DFT results

Calculations on a C atom (in C4H9O2Sb; bonded to 2 H, O and C) of the adsorbed product of the step O-Sb(OEt)2* + H → O-Sb(OEt)(OCHMe)* + H2 (earlier: Sb(OEt)3 binds at O-H and loses OEt as EtOH) on (101) surface of α-cristobalite SiO2 with a single-silanol density of 4.9 nm⁻² (0.61 nm⁻² coverage) with r2SCAN+rVV10 (remark: the product may have lower forms) yield a C–H bond length of 1.10 Å, a C–O bond length of 1.44 Å, a length of the C–C bond of 1.51 Å and a z − z(top heavy atom of the adsorbate-free surface) of 2.2 Å.